Crystal & Symmetry & System & Functional & Remark & Formation enthalpy [eV] \\
\hline
ordered W0.6875Mo0.3125 & #6 & neutral W vacancy (V_{W}) (site 3 of 8), tungsten-rich, 32 atoms/cell & r2SCAN+D3(BJ)-ATM & doubtful & 3.75 \\
TiAl7 & #12 & neutral Al vacancy (V_{Al}) (site 2 of 4), aluminum-rich, 32 atoms/cell & SCAN+rVV10 & doubtful: it includes the strain energy of another functional's geometry & 0.81 \\
CaY2HfAs4 & #10 & neutral As vacancy (V_{As}) (next to 2 Ca, 1 Hf and 3 Y), 32-atom host supercell, chemical potentials taken from the elemental phases & AM05 & doubtful: it includes the strain energy of another functional's geometry & 2.85 \\
Sc8P3Te3S & #166 & neutral Te on the Sc site (Te_{Sc}) (5-fold site), 30-atom host supercell, chemical potentials taken from the elemental phases & HSE06 & doubtful: it includes the strain energy of another functional's geometry & -1.33 \\